Crystal; Space group; System; Functional; Remark; Result
La5Si3O; Fmmm; -; DFT (r2SCAN); -; density of states within about 0.4 eV of the Fermi energy 0.785 states/eV per atom
Zr4MoW3Si4; C2/m; -; PET-MAD-S 1.6 (machine-learned potential); doubtful: the cell and its end members may not have kept one structure; mixing enthalpy with respect to I4/mmm ZrMoSi and I4/mmm ZrWSi 2.005 meV atom⁻¹
Pb₄SSeTe₂; #8; -; DFT (r2SCAN); doubtful; conduction-band effective mass 0.15 m₀
Zn₂PBr; #122; neutral P antisite on the Br site (PBr), 32 atoms/cell; DFT (PBEsol); doubtful: the moment doesn't fit the electron count, so bands are partly filled on this k-mesh; "cell spin magnetic moment 0.653 μ_B; maximum spin magnetic moment on a single atom 0.097 μ_B"
Ge₃C₂; #119; -; GFN1-xTB (tight binding); -; density of states within about 0.4 eV of the Fermi energy 0.036 states/eV per atom
elpasolite-type K₂LiFeF₆; #225; neutral F self-interstitial (Fᵢ), pure-element reservoirs, 30-atom supercell; hybrid DFT (HSE06); doubtful: it includes the strain energy of another functional's geometry; formation energy E_f 2.4 eV
TaMoS₃Te; #10; In on the Mo site (InMo), on 1 of 4 sublattice sites; r2SCAN+rVV10; -; substitution energy E_sub 3.1 eV
FePt₃Ni₁₂; #139; neutral Ni antisite on the Pt site (NiPt) (site 1 of 2), 32 atoms/cell; DFT (PBEsol); -; "density of states within about 0.4 eV of the Fermi energy 1.355 states/eV per atom; degree of spin polarisation around EF -53.09 %; cell spin magnetic moment 23.55 μ_B; maximum spin magnetic moment on a single atom 2.919 μ_B"
RhCoPt₂ (112̄0) surface; #166; 5.4-Å-thick slab; hybrid DFT (HSE06); -; magnetic moment 1.2 μB per atom
Sr₂GeO₄; #14; Rb on the Sr site (RbSr) (8-fold site), on 1 of 8 sublattice sites; DFT (r2SCAN); -; "cell spin magnetic moment 1 μ_B; maximum spin magnetic moment on a single atom 0.432 μ_B"
Sc₆Sn₂O; -; (0001) film, thickness t ≈ 10 Å (ordered-cell indices); HSE12s; -; computed band gap 0.0 eV
ZrNb₂N₃; #187; C on the N site (CN) (site 1 of 3), on 1 of 24 sublattice sites; hybrid DFT (HSE06); -; substitution energy E_sub 1.4 eV
CsKSnF6; C2; -; hybrid DFT (HSE06); -; mean atomic volume 23 Å^3/atom
MgMnSe₂; #115; -; hybrid DFT (HSE06); -; maximum spin magnetic moment on a single atom 4.491 μ_B
LiH₂N; #15; sheet, 3-layer stack; HSE06+D3; -; mean interlayer spacing ⟨d⟩ 5.150 angstrom
Rh₃In (100) surface; #59; 9.0-Å-thick slab; rMS-RPBEl; -; workfunction 4.6 eV
Ba₂Ir₂BGe₂; #12; -; DFT (PBEsol); -; "density of states within about 0.2 eV of the Fermi energy 0.389 states/eV per atom; Voigt–Reuss–Hill shear modulus 31.26 GPa; polycrystalline Young's modulus (Hill) 80.47 GPa; Voigt-Reuss-Hill Poisson ratio ν_VRH 0.287; longitudinal acoustic velocity (polycrystalline average) 3.499 km s⁻¹; vt (polycrystal) 1.912 km s⁻¹"
SnGeSi₄; #6; P on the Si site (PSi) (site 4 of 8), on 1 of 16 sublattice sites; SevenNet-l3i5 (machine-learned potential); -; substitution energy E_sub 0.3 eV
TiSiO₄ (010) surface; #14; 8.8-Å-thick slab; optPBE-vdW; -; IP 8.0 eV
AgCuIn₂Te₃S; #8; -; PET-MAD-S 1.6 (machine-learned potential); -; "vt (polycrystal) 1.726 km s⁻¹; θD from elastic constants 186.8 K"
TeSO₄; #9; neutral interstitial Li (Liᵢ), 24 atoms/cell; TASK; -; "cell spin magnetic moment 1 μ_B; maximum spin magnetic moment on a single atom 0.509 μ_B"
UReB₃; #194; Sc on the U site (ScU), on 1 of 12 sublattice sites; r2SCAN+D3(BJ)+SOC; doubtful; density of states within about 0.4 eV of the Fermi energy 0.585 states/eV per atom
Mn₅Rh (101̄0) surface; #189; 15.1-Å-thick slab; OFR2; -; workfunction 4.3 eV
Sc₅CoNi₄ (110) surface; #123; 4.4-Å-thick slab; hybrid DFT (HSE06); -; computed band gap 0.0 eV